- ferroelectric LiNbO3, vanadium substituting for Li: DD-RSH-CAM nearest-neighbour V–O distance, charge state +4 1.73 Å, displacement of V from the lattice site in charge state +4 0.09 Å, nearest-neighbour V–O distance, charge state +3 1.76 Å, displacement of V from the lattice site in charge state +3 0.18 Å, nearest-neighbour V–O distance, charge state +2 2.01 Å, displacement of V from the lattice site in charge state +2 0.14 Å